DFT results

amorphous SiO₂ with 4.1×10¹⁴ OH/cm², tetrakis(dimethylamido)hafnium adsorbed on a full inhibitor layer of 1,2,4-triazole (bound by triazole + OH* → C2H2N3* + H2O; 3.4 per nm²), less one molecule per cell,, 1.45 nm² cell
functional: transition-state theory on r²SCAN+rVV10
remark: not checked against measurements; one patch of a glass that a learned potential made; the slab has a lower form; with estimated vibrations
Arrhenius E_des for intact molecular desorption at 250 °C: 1.09 eV
lg(A/s⁻¹) for desorption of the undissociated molecule, T = 250 °C: 22.3
150 °C rate constant for desorption as the intact molecule, as log10(k/s⁻¹): 9.3
250 °C rate constant for desorption as the intact molecule, as log10(k/s⁻¹): 11.8